Simulation summary

ordered In0.5Ga0.5As in P-42c / r2SCAN+rVV10 / magnetic moment per atom: 0.00 Bohr magnetons per atom
RuHf16Mg15N32 in P-4m2 / r2SCANh / magnetic moment per atom: 0.00 Bohr magnetons per atom
Mg7PbAg16Ge8Se32 in P-4 / HSEsol / magnetic moment per atom: 0.00 Bohr magnetons per atom
SnRhRuLi in F-43m / r2SCAN+rVV10 / magnetic moment per atom: 0.00 Bohr magnetons per atom
FrSbS3 in P21 / r2SCAN+rVV10 / magnetic moment per atom: 0.00 Bohr magnetons per atom
Y3Ba4F17 in R-3 / r²SCAN / magnetic moment per atom: 0.00 Bohr magnetons per atom
Cu2MgSiSe2S2 in C2 / r²SCAN / magnetic moment per atom: 0.00 Bohr magnetons per atom
AlPt2Ba2 in C2/c / r²SCAN / magnetic moment per atom: 0.00 Bohr magnetons per atom
KTaP2O8 in C2/m / r²SCAN / magnetic moment per atom: 0.00 Bohr magnetons per atom
c-Zr3N4 in I-43d / HSE06 / magnetic moment per atom: 0.00 Bohr magnetons per atom
rhombohedral NaAsF6 in R-3 / r²SCAN / magnetic moment per atom: 0.00 Bohr magnetons per atom
W2Ta2Hf5C9 in P-3m1 / r²SCAN / magnetic moment per atom: 0.00 Bohr magnetons per atom
wurtzite-derived orthorhombic SnZnN2 in Pna21 / r²SCAN / magnetic moment per atom: 0.00 Bohr magnetons per atom
Ga4PtCa in Cmcm / r²SCAN / magnetic moment per atom: 0.00 Bohr magnetons per atom
Al23Ge6MoO48 in Pm / r²SCAN (remark: the magnetic order is undecided) / magnetic moment per atom: 0.04 Bohr magnetons per atom
Nb16N17 in Pmm2 / r²SCAN / magnetic moment per atom: 0.00 Bohr magnetons per atom
SnMg2Te4 in I-4 / r2SCAN+rVV10 / magnetic moment per atom: 0.00 Bohr magnetons per atom
MnY4S7 in Cm / r²SCAN / magnetic moment per atom: 0.00 Bohr magnetons per atom
Sn2Ta2O7 in I-42d / HSE06 / magnetic moment per atom: 0.00 Bohr magnetons per atom
Tl2TeCl6 in Fm-3m / r2SCAN+rVV10 / magnetic moment per atom: 0.00 Bohr magnetons per atom
Zr2Si3Te in Cmcm / r²SCAN / magnetic moment per atom: 0.00 Bohr magnetons per atom
ThSi in Pnma / r2SCAN+rVV10 / magnetic moment per atom: 0.00 Bohr magnetons per atom
Zr3LaN5 in Cmcm / r²SCAN / magnetic moment per atom: 0.00 Bohr magnetons per atom
Ga4ZrTm in C2/m / r²SCAN (remark: 4f moments left out) / magnetic moment per atom: 0.00 Bohr magnetons per atom